Computed values

an unsupported 6-cation-layer slab model of the (111) surface of cubic fluorite CeO2 (Fm-3m) (1x2 cell, bare film, Gd-doped at 2 Ce sites with 1 O vacancy, cell area 102 Å², dopants in the 2nd cation layer) was studied in LDA on r²SCAN+rVV10 geometries (remark: not checked against measurements), where its solution energy (taking up bixbyite Gd2O3 and giving off fluorite CeO2) equals 0.137 eV per Gd and its Δ(E_vac,near − E_vac,far) on doping (faces near to and far from the dopants) equals -0.38 eV.